DFT results

We ran GGA-PBEsol on Cd<sub>4</sub>MgSe<sub>2</sub>Te<sub>4</sub>Zn (P3m1, no. 156) and found that its lattice constant a is 4.421 Å, its lattice constant c is 21.63 Å, its density is 5.479 g/cm³ and its mean distance to the nearest neighbour is 2.670 Å.
We ran GGA-PBEsol on O<sub>6</sub>SnSr<sub>2</sub>Zr (P4/m, no. 83) and found that its lattice constant a is 5.699 Å, its lattice constant c is 4.147 Å, its density is 5.931 g/cm³, its mean distance to the nearest neighbour is 2.169 Å, its shortest distance from Sn to its first shell of neighbours is 2.047 Å and its longest distance from Sn to its first shell of neighbours is 2.073 Å.